Computed values

| compound | space group | case | functional | remark | result |
|---|---|---|---|---|---|
| decomposition of CoH(PF3)4* to Co(PF3)4* + H* over Al/Co-terminated CoAl(110) in the presence of coadsorbed PF3 (1.9 nm⁻²) | - | supercell area of 1.6 nm² | harmonic transition-state theory on RPBE//rev-vdW-DF2 | the program warned about an electronic state; may be too fast, as any rise to the separated fragments isn't counted; the reactant is unbound in this method, so this means little | log10 of the rate constant of the forward reaction in s⁻¹ at 200 °C 5.3; log10 of the rate constant of the forward reaction in s⁻¹ at 300 °C 6.7; log10 of the rate constant of the forward reaction in s⁻¹ at 400 °C 7.7 |
| PtScGe | No. 62 | r2SCAN-relaxed structure, b < a < c | HSE06 + Boltzmann transport with a constant relaxation time | the same calculation in r2SCAN missed its lab check on Hall coefficients for a constant mean free path; so anisotropic that a polycrystal's value can lie far from the mean | ordinary low-field Hall coefficient R_H for B ∥ a at 295 K (negative for electrons) 7.06 ×10⁻¹⁰ m³/C; low-field ordinary Hall constant at 295 K for a field applied along the b direction (positive if hole-like) 2.43 ×10⁻¹⁰ m³/C; low-field ordinary Hall coefficient R_H at 295 K for B ∥ c 2.31 ×10⁻¹⁰ m³/C; orientationally averaged weak-field ordinary Hall coefficient at 295 K 3.93 ×10⁻¹⁰ m³/C |
| oxygen interstitial (O_i) in a-In-Ga-Zn-O with In:Ga:Zn = 10:1:1 | - | peroxide site, bond lengths at q = 0: O–In 2.09 and 2.24 Å on one end, O–Zn 2.06 Å and O–In 2.14 Å on the other, E_F = E_C, μ_O = ½E(O2) | DFT-HSE06 | a learned potential made the glass; not checked against measurements, and a related check on crystals missed; one site in one model | formation energy of the defect in the 0 charge state 0.81 eV; formation energy of the defect in the -2 charge state -0.70 eV |
| Ti(HI)NI3 adsorbed on the N/Ti-terminated TiN(100) surface | - | - | rev-vdW-DF2 | - | net Bader charge of the adsorbate -1.13 e; change in work function due to adsorption of one adsorbate per 1.07 nm² 1.15 eV; wavenumber of the stiffest harmonic adsorbate mode 2164 cm-1 |
| ordinary-density a-SiO2 constructed with a bond-switching algorithm | - | reaction Si-O + NH3 → Si-NH2 + H-O of one molecule with one Si-O bond, one site chosen for a low-lying TS, d(Si–O) = 1.63 Å, ∠Si–O–Si = 131°, 4 O on the attacked Si, 2 Si on the leaving O | rev-vdW-DF2 on r²SCAN+rVV10 geometries | barely checked against measurements; the glass is a bond-switching model; probably about 0.2 eV too low, to judge by coupled cluster on molecules | energy of the activated complex relative to the free gas and the bare glass 0.42 eV; energy barrier relative to the most stable pre-reaction complex at the bond 0.95 eV |
| Bi adatom on free-standing 1H-MoS2 monolayer with a Mo monovacancy | - | - | HSE06+rVV10 on r²SCAN+rVV10 geometries | not checked against measurements; a trap on the path costs more to leave; assumes that the spin changes freely; leaving the opening costs more | trans-sheet penetration energy barrier measured from the as-landed position 1.02 eV |
| polar orthorhombic (Pca21) ZrO2 with N on 3.12% of the anion sites and F on 3.12% of the anion sites | - | σ = 0, Zr32O60N2F2 supercell | r²SCAN+rVV10 | - | ρ 6.010 g/cc; effective frequency of the polar phonons 310 cm-1 |
| gas-phase dissociation GeMe2Br2⁻ → GeMe2Br + Br⁻ | - | - | ωB97M-V//ωB97X-D3(BJ) | not checked against measurements | dissociation energy at 0 K 1.27 eV |
| bare alpha-Al2O3 (0001) | - | intact adsorbed SiH(NMe2)3, 0.73 nm⁻² coverage | r²SCAN on r²SCAN+rVV10 geometries | - | adsorption-induced vacuum level shift ΔE_vac (relative to the surface without adsorbate) -1.24 eV |
| bare C54-TiSi2(001) versus amorphous SiO2 with 4.1 OH per nm² | - | initial uptake of HfCl4 after the inhibitor trimethoxy(propyl)silane (100 Pa; a full layer wherever it stays), precursor at 10 Pa | transition-state theory on optB88-vdW//r²SCAN+rVV10 (no better than guessing on published processes) | r2SCAN+rVV10 missed its lab check on sticking probabilities; first steps on ideal surfaces, not a film's selectivity; one patch of a glass that a learned potential made; the slab has a lower form; this approach missed its lab check on selectivity; uptake on TiSi2(001) is rough | decades of uptake selectivity, TiSi2(001) over SiO2, at 150 °C 0.0; decades of uptake selectivity, TiSi2(001) over SiO2, at 250 °C 7.7; decades of uptake selectivity, TiSi2(001) over SiO2, at 350 °C 7.3 |
| gas-phase dissociative ionization e⁻ + IrCp(C2H4)(CO) → IrCp(C2H4) + CO⁺ + 2 e⁻ | - | - | ωB97M-V//ωB97X-D3(BJ) | not checked against measurements | thermodynamic threshold energy at 0 K 16.71 eV |
| a-InGaZnO (In:Ga:Zn = 3:2:1) | - | Ga atom (bonded to 5 O; 2.70 Å from the defect) at interstitial H (charge -1; as H on metal; nearest metals In at 1.7 Å, In at 2.0 Å, Ga at 2.6 Å, Ga at 2.7 Å and Ga at 3.5 Å) | DFT-r2SCAN | not checked against measurements; a learned potential made the glass; usually not the lowest form at this charge; without the cell's charged background, about 0.2 eV higher per unit of positive charge; with the core hole its sign may differ | initial-state Ga 1s binding energy relative to the average for gallium in the defect-free film -0.10 eV; Ga 1s binding energy shift in the initial-state approximation, relative to the same atom without the defect 0.05 eV |